Compound	Space group	Case	Theory	Remark	Result
phosphorus-doped oxide (PSG) with 1 P per 8 Si (Si$_{32}$P$_4$O$_{74}$ cell)	-	reaction P-O + NH3 → P-NH2 + H-O of one molecule with one P-O bond, at one 1.55 Å bond picked as typical, with the attacked P bonded to 4 O, and the leaving O to 1 P and 1 Si at an angle of 147° to the bond	r2SCAN+rVV10	the glass is a bond-switching model	calculated gap of the cell at Γ (before the molecule comes) 5.77 eV; calculated gap of the cell at Γ (with the molecule beside it, before it reacts) 4.75 eV; calculated gap of the cell at Γ (at the transition state) 4.57 eV; calculated gap of the cell at Γ (in the product) 4.83 eV
the first transition state in the aqueous oxidation of the Si-Si bond of SiH2(OH)-SiH2PH2 (a cluster model of phosphorus-doped silicon) by peracetic acid	-	3 further explicit waters, etchant at 1 mol/L, multistep oxidation; at this point: Si-O forms and 2 H transfers	B3LYP-D4/C-PCM	-	Si-Si distance (bond to the leaving group) 2.352 Å; magnitude of the imaginary frequency 444 cm-1; Si-O distance (forming bond) 2.113 Å; angle between the forming bond and the bond to the leaving group 88 degrees
CH$_3$CH(CH)NC(CH$_3$)NCH(CH)CH$_3$ adsorbed on the Co(0001) surface	-	-	RPBE//rev-vdW-DF2	the same calculation in rev-vdW-DF2 missed its lab check	formation energy (against CH4(g), NH3(g) and H2(g)) 11.11 eV
the gas-phase dissociative electron attachment e⁻ + BH2(SiH3) → BH2 + SiH3⁻	-	-	B2GP-PLYP-D3(BJ)//ωB97X-D3(BJ)	not checked against measurements	thermochemical threshold energy at 0 K 2.33 eV
gaseous Al(CH3CH(CH2)CH3)2I	-	10 Pa in 100 Pa of N2	unimolecular rate theory on CCSD(T)//PBE0-D3(BJ)	the same calculation in ωB97M-V missed its lab check on main-group rates	log10 of the total one-step unimolecular decomposition rate in s⁻¹ (100 °C) -3.4; log10 of the total one-step unimolecular decomposition rate in s⁻¹ (200 °C) 0.1; log10 of the total one-step unimolecular decomposition rate in s⁻¹ (300 °C) 2.4; log10 of the total one-step unimolecular decomposition rate in s⁻¹ (400 °C) 4.0; temperature at which the total one-step unimolecular decomposition rate reaches 0.01 s⁻¹ 135 °C
low-density a-InGaZnO$_4$ model with ρ = 5.24 g·cm⁻³	-	O atom (of a hydroxyl; neighbours Zn at 2.11 Å (which has 4 O), In at 2.28 Å (6 O), In at 2.37 Å (6 O); H at 0.975 Å; 0.97 Å from the defect) at interstitial H (charge +1; as a hydroxyl; nearest metals Zn at 2.5 Å, Zn at 2.5 Å, In at 2.8 Å, In at 2.8 Å and Ga at 2.9 Å)	r2SCAN ΔSCF	a learned potential made the glass; includes a lasting rearrangement of the glass; without the cell's charged background, about 0.2 eV higher per unit of positive charge	core-level O 1s binding-energy shift (relative to its element's mean in the defect-free film) 1.44 eV
α-Al$_2$O$_3$	R-3c	interstitial Ru atom, net spin 2 μB at charge 0 and 1 μB at charge -1	DD-r2SCAN	the spin is unsure; a lower electronic state was found; one charge is never the lowest (negative U); one vibration describes it poorly; from an extrapolated curve; such barriers missed their lab check, and real ones can be far lower	classical capture barrier from the configuration-coordinate curves (electron capture at charge 0) 0.42 eV; Marcus capture barrier (electron capture at charge 0) 0.07 eV; Marcus capture barrier (hole capture at charge -1) 2.12 eV
wz-AlN:Li,Si with 2.08% Li and 4.17% Si as percentages of all cation sites	-	stress-free, one quasi-random Al45Si2LiN48 cell, single domain	PBEsol	the same calculation in r2SCAN+rVV10 missed its lab check	piezoelectric constant d33 6.2 pm/V; piezoelectric constant d31 -2.6 pm/V; piezoelectric constant d15 -3.1 pm/V; piezoelectric constant d33,f of a clamped film (along c) 4.67 pm/V
amorphous Ga$_2$O$_3$ (a-Ga$_2$O$_3$)	-	Ga atom (bonded to 5 O at 1.85 to 2.02 Å) (the 3rd highest in coupling of 3 such), defect-free, quenched sample 2	r2SCAN with semicore states	such values missed their lab check; a learned potential made the glass	quadrupole coupling C_Q of ⁷¹Ga -16.7 MHz
the gas-phase dissociative ionization e⁻ + AlBr2I → AlBr2 + I⁺ + 2 e⁻	-	-	r2SCAN-D4//ωB97X-D3(BJ)	not checked against measurements	thermochemical threshold energy at 0 K 13.69 eV
aqueous [Si(C4H4O5)(OH)3]⁻	-	trigonal bipyramidal, singlet, ligand bound by 1 alcohol O and 1 carboxyl O, protonated at carboxyl O; ligand, in any protonation state: L-malate	ωB97M-V/SMD//B3LYP-D4 with 12 explicit outer waters	-	total intrinsic atomic orbital charge on the outer waters -0.20 e
dissociative ionization of gaseous Ag(PH$_3$) by electron impact yielding Ag⁺ + PH$_3$ + 2 e⁻	-	-	CCSD(T)//ωB97X-D3(BJ)	not checked against measurements	thermochemical threshold energy at 0 K 7.74 eV
CoSn-type NiIn	-	(0001) top surface, current along [11-20], single crystal with fully diffuse surfaces	r2SCAN + a Boltzmann size-effect model	not checked against measurements; its bulk resistivity comes from a calculation that missed its lab check	square-wire resistivity at 295 K (5 nm wide) 98.2 μΩ cm; square-wire resistivity at 295 K (10 nm wide) 63.9 μΩ cm; square-wire resistivity at 295 K (20 nm wide) 44.6 μΩ cm
amorphous TiO$_2$ film surface with an areal OH density of 4.1/nm²	-	reaction [C4H11O3P]* + Ru(tmm)(CO)3 → [C4H11O3P]Ru(tmm)(CO)2* + CO (Ru(tmm)(CO)3 = tricarbonyl(trimethylenemethane)ruthenium) at a full inhibitor layer of butylphosphonic acid (bound by BuPO3H2 + OH* → PC4H10O3* + H2O; 3.4 per nm²), 1.46 nm² cell, gas at 10 Pa	transition-state theory on optB88-vdW//r2SCAN+rVV10	not checked against measurements; an unconfirmed saddle; one patch of a glass that a learned potential made; the separated products may be too high; with estimated vibrations	log10 of the net rate per site in s⁻¹, ignoring competing reactions (150 °C) -10.1; log10 of the net rate per site in s⁻¹, ignoring competing reactions (250 °C) -8.3; log10 of the net rate per site in s⁻¹, ignoring competing reactions (350 °C) -7.1
subsurface interstitial N under the Ta(110) surface	-	1.6 N atoms/nm², most stable site 2.15 to 4.3 Å deep	BEEF-vdW on rescaled rev-vdW-DF2 geometries	the same calculation in rev-vdW-DF2 missed its lab check on pure metals	absorption energy (N taken from gaseous NH3 minus 3/2 H2, negative if exothermic) -1.56 eV; energy relative to N on the surface 0.38 eV
the reaction Ru(chd)(CO)3* → Ru(cyclo[CH2CHCHCHCHCH])(CO)3* + H* on Ru(0001) precovered with 7.5 CO per nm²	-	1.59 nm² cell, chd: 1,3-cyclohexadiene	harmonic transition-state theory on RPBE//rev-vdW-DF2	the barrier may be too high, as the path starts above the reactants' lowest state; the reactant is unbound in this method, so this means little	log10 of the forward rate constant in s⁻¹ (200 °C) -6.4; log10 of the forward rate constant in s⁻¹ (300 °C) -2.8; log10 of the forward rate constant in s⁻¹ (400 °C) -0.3
pristine Mo(110)	-	reaction Mo(PhEt)2 → C16H19Mo* + H* (by C-H scission; Mo(PhEt)2 = bis(ethylbenzene)molybdenum) at a full inhibitor layer of bis(dimethylamino)dimethylsilane (bound by SiMe2(NMe2)2 → SiC6H17N2* + ½ H2; 2.0 per nm²), less one molecule per cell,, 1.54 nm² cell, gas at 10 Pa	transition-state theory on rev-vdW-DF2//r2SCAN+rVV10	not checked against measurements; a spectator ligand has slipped on or left its metal; with estimated vibrations	Arrhenius activation energy of the reaction from the adsorbed state (250 °C) 0.07 eV; log10 of the rate constant of the reaction from the adsorbed state in s⁻¹ (250 °C) 12.4; log10 of the reverse rate constant in s⁻¹ (250 °C) 9.4
porous organosilica glass (SiCOH) with Me/Si = 2/3 (simulation cell: Si$_{27}$C$_{18}$O$_{45}$H$_{54}$)	-	reaction Si-O + HBr → Si-Br + H-O of one molecule with one Si-O bond, lowest found in a search over such bonds	rev-vdW-DF2 on r2SCAN+rVV10 geometries	the same calculation in r2SCAN+rVV10 missed its lab check on reaction energies; the glass is a bond-switching model	reaction energy (from the free gas and the empty glass, negative if favourable) -0.21 eV
FeB-type TiSi(010)–O–FeB-type TiSi(010) junction with 7.7 O atoms per nm²	-	listed from the bottom up, close-packed rows parallel	r2SCAN	an idealized interface	net Bader charge per area of the O -10.4 e/nm²
boron-doped wurtzite GaN (4.17% of cation sites)	-	(0001) film at +2% biaxial strain, one quasi-random Ga46B2N48 cell	PBEsol	the same calculation in r2SCAN+rVV10 missed its lab check	optical permittivity perpendicular to c 6.05; optical permittivity along c 6.07
bare (2×1) surface of three epitaxial Ge layers on Si(001)	-	reaction SiH3CH3(g) → SiH2CH3* + H* (dissociative adsorption) at the two atoms of one dimer (bare Ge and bare Ge), 2.36 nm² cell	RPBE//r2SCAN+rVV10	not checked against measurements	adsorption energy before reaction (negative if bound) 0.08 eV; reaction energy (from the separated reactants to the product) -0.73 eV
scandium-doped wurtzite AlN (41.7% of cation sites)	-	(0001) film at -2% biaxial strain, one quasi-random Al28Sc20N48 cell, lowest unconstrained path found for polarization reversal in 48 formula units	HSE06 on r2SCAN+rVV10 geometries	-	calculated band gap (at the transition state) 4.06 eV
interstitially incorporated Cd in amorphous SiO$_2$	-	charge 0, mean over cells	PBEsol on r2SCAN geometries	not checked against measurements; a learned potential made the glass	barrier to migrate 10 Å from its lowest site 1.20 eV
bare wurtzite ZnO(10-10)	-	surface Zn atom (bonded to 3 O, and to N of the adsorbate; 0.1 Å above the adsorbate-free surface's top heavy atom) beside the adsorbed product of the step SiMe3(NMe2) → SiMe3* + NMe2*, coverage 0.75 per nm²	r2SCAN ΔSCF on r2SCAN+rVV10 geometries	its lab check passed, but had no case like this; its calibration, in a metal, may not carry over; the product may have lower forms	core-level Zn 2p3/2 binding energy (from the vacuum level of the adsorbate-free surface, calibrated to one measured line) 1026.02 eV